Computed values

Within PET-MAD-S 1.6 (machine-learned potential), Au2TlRbI4 (space group I222, orthorhombic) is found to have a volume of 40.0 Å3/atom. Within r2SCAN, CoSeBr (space group Pmmn, orthorhombic) (remark: doubtful) is found to have a spin polarization near E_F of 38.94 %. A neutral Ge-on-Te antisite (site 10 of 10) in Ge4Bi3InTe10 (space group Pm, monoclinic) (36-site supercell, all Δμ = 0 relative to the elemental phases) was studied in LDA (remark: doubtful: it includes the strain energy of another functional's geometry), where its ΔE_f equals 1.29 eV. Within vdW-DF3-opt2, the (101) surface of ScZr4In5 (space group P4/mmm) (9.3 Å film) is found to have a N(E) within ~0.2 eV of E_F of 0.921 states/eV per atom. Within PBEsol, a (1 0 0)-oriented AlAgCo surface (space group I4mm, tetragonal) (8.7 Å thick film) is found to have a computed band gap of 0.00 eV. Within r2SCAN, CrZr3O (space group Cmcm, orthorhombic) is found to have a computed band gap of 0.00 eV. Within PBEsol, PtCa2SrBa (space group P2/m, monoclinic) is found to have a N(E) within ~0.4 eV of E_F of 0.820 states/eV per atom. elpasolite NiNaRb2F6 was studied in SevenNet-l3i5 (machine-learned potential), where its volume equals 15.5 Å3/atom. Within vdW-DF3-opt2, BaIrZnIn (space group R3m) is found to have a N(E) within ~0.4 eV of E_F of 0.582 states/eV per atom. Within PBEsol, Pd3Se2 (space group R32, rhombohedral) is found to have a N(E) within ~0.2 eV of E_F of 0.352 states/eV per atom, a VRH shear modulus G of 35.09 GPa, a Young's modulus E in the Hill approximation of 95.02 GPa, a stiffness matrix element C11 of 167.0 GPa, a stiffness matrix element C12 of 108.8 GPa and a stiffness matrix element C13 of 66.68 GPa. A Nb-on-vanadium substitution in L12 Rh3V (1/8 substitution) was studied in r2SCAN, where its N(E) within ~0.4 eV of E_F equals 0.664 states/eV per atom. A (110) film of Ni5V (approximately 9 Å thick, {311} in cubic notation, with cobalt replacing the outermost nickel) was studied in PBEsol (remark: doubtful), where its N(E) within ~0.2 eV of E_F equals 1.205 states/eV per atom, its spin polarization near E_F equals -42.59 % and its maximum spin magnetic moment on a single atom equals 1.657 μ_B. Within r2SCAN, a (010) film of PdRuO4 (~10 Å thick ({110} of the parent tetragonal lattice), outermost O replaced by C) is found to have a workfunction of 5.72 eV. CaFe2SiP (space group I4mm) was studied in PBEsol, where its volume equals 14.3 Å3/atom. Ta substituting for Ti in cubic TiS2 (space group Fd-3m) (1 in 16) was studied in r²SCAN+D3(BJ)-ATM+SOC, where its substitutional energy equals 0.62 eV. A neutral interstitial H atom in Rh3Ge2 (space group P-3m1, trigonal) (30 atoms per supercell) was studied in PBEsol, where its N(E) within ~0.4 eV of E_F equals 0.269 states/eV per atom. Within optB88-vdW, a neutral Br vacancy in Na2HOBr (space group P21/m, monoclinic) (30-site supercell, all Δμ = 0 relative to the elemental phases) (remark: doubtful: it includes the strain energy of another functional's geometry) is found to have a ΔE_f of 4.83 eV. The (100) surface of CaAl2Te4 (space group I422) (8.0 Å film) was studied in HSE06, where its EA equals 3.45 eV. Al5Cu5Ag2 (space group P3m1, trigonal) was studied in HISS, where its N(E) within ~0.4 eV of E_F equals 0.249 states/eV per atom. Within HSE06+D3, a sheet of SnHf3Se8 (space group P2/m, monoclinic) (1 ML) is found to have a computed lowest direct bandgap of 1.094 eV. Al2Co3Si (space group P4/mmm, tetragonal) was studied in MACE-MPA-0 (machine-learned potential), where its bulk elastic modulus equals 204 GPa. a (1 0 0)-oriented In5Hf2 surface (space group P4/mbm, tetragonal) (5.1 Å thick film) was studied in TASK, where its N(E) within ~0.2 eV of E_F equals 0.560 states/eV per atom. A neutral N-on-P antisite (site 2 of 2) in In4NP3 (space group Pmm2, orthorhombic) (32 atoms per supercell) was studied in LC-ωPBE+SOC (remark: doubtful), where its computed width of the largest electronic gap close to E_F equals 4.554 eV and its computed highest occupied to lowest unoccupied eigenvalue gap equals 4.554 eV. A neutral As vacancy (site 1 of 5) in InGa2B2As5 (space group Cm) (30-atom cell) was studied in HSE06, where its computed width of the largest electronic gap close to E_F equals 0.272 eV, its computed highest occupied to lowest unoccupied eigenvalue gap equals 0.272 eV, its total spin magnetic moment of the cell equals 1 μ_B and its maximum spin magnetic moment on a single atom equals 0.294 μ_B.